Simulation summary

- gallium phosphide, point defect In(Ga), neutral, 1e20 defects/cm³: PBEsol (partly with r2SCAN force constants) + T-matrix and Boltzmann transport (remark: the same calculation in r2SCAN missed its lab check) average inverse phonon lifetime due to defects at 0.5 THz 0.0063 ns⁻¹, average inverse phonon lifetime due to defects at 1 THz 0.15 ns⁻¹, average inverse phonon lifetime due to defects at 1.5 THz 1.8 ns⁻¹, average inverse phonon lifetime due to defects at 2 THz 40 ns⁻¹, average inverse phonon lifetime due to defects at 3 THz 29 ns⁻¹
- tetragonal (P42/nmc) ZrO2 with Ce on 18.8% of the cation sites, stress-free, one quasi-random Zr26Ce6O64 cell: r2SCAN+rVV10 smallest of the three pseudocubic lattice parameters 5.149 Å, second-longest pseudocubic lattice parameter 5.151 Å, length of the longest pseudocubic cell edge 5.246 Å
- MeOH adsorbed on Ru(0001), with a full layer of H in fcc hollows, coverage 0.99 per nm², intact: r2SCAN+rVV10 (remark: not checked against measurements) adsorption energy E_ads (negative = exothermic) -0.31 eV
- gaseous InCl2(Me-amd), name: dichloro(N,N'-dimethylacetamidinato)indium: B2GP-PLYP-D3(BJ)//ωB97X-D3(BJ) (remark: not checked against measurements) IP_vert 8.57 eV, adiabatic ionization energy 8.19 eV, AEA 1.05 eV, VDE (anion) 2.49 eV